Calculated properties

We ran r2SCAN meta-GGA on the (010) surface of LaNi2Al5 (space group Immm) (17.5 Å film) and found that its ⟨dNN⟩ is 2.466 angstrom, its slab thickness between the outermost nuclei is 16.51 angstrom and its shortest interatomic contact is 2.267 angstrom.

When a MgRhNiIn(110) slab (space group F-43m, no. 216) (6.6 Å film) is calculated with r2SCAN meta-GGA, the ⟨dNN⟩ is 2.600 angstrom, the slab thickness between the outermost nuclei is 4.680 angstrom and the shortest interatomic contact is 2.480 angstrom.

When an YCu4Zn2(100) slab (space group I4/mmm, no. 139) (6.4 Å film) is calculated with r2SCAN meta-GGA, the ⟨dNN⟩ is 2.457 angstrom, the slab thickness between the outermost nuclei is 5.369 angstrom and the shortest interatomic contact is 2.369 angstrom.

We ran HSE06 hybrid DFT on the (001) surface of BeTlBr3 (space group C2/m) (16.3 Å film) and found that its ⟨dNN⟩ is 2.381 angstrom, its slab thickness between the outermost nuclei is 14.31 angstrom and its shortest interatomic contact is 2.129 angstrom.